Ba4Zr3O10 (space group I4/mmm, tetragonal), 4 GPa / rigid-ion Morse (force field) / mean atomic volume: 15 A^3/atom
K2TlPO4 (space group Imm2, orthorhombic), -0.75% biaxial strain parallel to (001) / MACE-MPA-0 (machine-learned potential) / mean atomic volume: 18 A^3/atom
Li2MnSnS4 (space group Pc, monoclinic) / MACE-MPA-0 (machine-learned potential) / mean atomic volume: 22 A^3/atom
Fe2Co2Pd5Au3 (space group Cm) / EAM (force field) / mean atomic volume: 14 A^3/atom